crystal	method	remark	standard deviation over sites of the filled Kohn-Sham defect level (charge -1) [eV]
substitutional hydrogen on an oxygen site, H_O, in amorphous indium hafnium zinc oxide (In:Hf:Zn = 3:1:2)	HSE06 hybrid DFT	a learned potential made the glass; not checked against measurements; leaves out levels buried in the valence band; some of its traps are shallow in r2SCAN, and may ionise in a larger cell	0.42